Q: What does PBE give for the NiFe (100) surface (P4/nmm) (film thickness 6.2 Å)?
A: The total magnetic moment per atom is 1.72 μ_B/atom.